Calculated properties

At the GGA-PBEsol level, MnCo4Ge6 [I-42m] shows a bulk modulus of 149 GPa. According to r2SCAN+SOC, Ru4 V5 W1 [P4/mmm] has an energy of formation of -0.27 eV/atom. At the GGA-PBEsol level, Al1 Nb6 Pb1 [Pm-3] shows a bulk modulus of 170 GPa. At the PBEsol+SOC level, Cu1 O6 V2 [P-1] ((001) plane strained biaxially by -1.6%) shows a net moment of 0.11 μB/atom. According to HSE, Ce1 Ga3 Ir1 [I4mm] has a calculated band gap of 0.00 eV. According to HSEsol, C49-TiSi2 has a density of states within about 0.2 eV of the Fermi level of 0.196 states/eV per atom. At the GGA-PBEsol level, Co2 Ni1 Si2 [R3m] shows a density of states within about 0.2 eV of the Fermi level of 0.479 states/eV per atom, a shear modulus (Hill average) of 84.62 GPa, a Young's modulus (Hill average) of 225.4 GPa, an elastic constant C11 of 428.1 GPa, an elastic constant C12 of 194.1 GPa and an elastic constant C13 of 120.4 GPa. According to M06-2X, Ge1 O8 Pb3 [P2] ((001) plane strained biaxially by -4.5%) has a calculated band gap of 4.06 eV. At the r²SCAN level, Ag1 Al15 Ni2 Ti3 [Cm] shows a lattice constant a of 4.980 Å, a lattice constant b of 8.628 Å, a lattice constant c of 15.28 Å, a density of 3.936 g/cm³, a mean distance to the nearest neighbour of 2.667 Å and a β of the conventional cell of 96.30 °. At the GGA-PBEsol level, Ni4 Pt1 Zn1 [Cmmm] (magnetic moments reversed on every other (001) plane) (remark: doubtful) shows a net moment of 0.00 μB/atom. At the HSE level, Ca2 Mo1 N4 Sr1 [Pmn2_1] (under an applied pressure of 4 GPa) shows a volume of 14.8 Å³/atom. According to HSE12s, Co7 Ni5 [Pmm2] has a calculated band gap of 0.00 eV.